{"formula": "RuMgO₄", "sg": "Pnc2", "case": "neutral Ru on the Mg site, 24-atom cell", "xc": "HSE06 hybrid DFT", "density of states within about 0.4 eV of the Fermi level [states/eV per atom]": 0.286}
{"formula": "In₂CuLiSe₄", "sg": "I-42m", "case": "substitutional Sn impurity at the In site, 1 in 8", "xc": "r2SCAN meta-GGA", "lattice constant a [Å]": 5.909, "lattice constant c [Å]": 11.70, "mean distance from the doped site to its 4 nearest neighbours [Å]": 2.709, "change in volume per atom [%]": 0.996}
{"formula": "Hg₂Cd₂MgS₅", "sg": "Imm2", "xc": "DFT (PBEsol)", "bulk modulus [GPa]": 60}
{"formula": "Sc8C3Se4O", "sg": "R-3m", "case": "Br substituting for Se (site 1 of 2), 1 in 8", "xc": "r2SCAN meta-GGA", "lattice constant a [Å]": 6.966, "lattice constant c [Å]": 18.38, "mean distance from the doped site to its 6 nearest neighbours [Å]": 2.783, "change in volume per atom [%]": 0.322}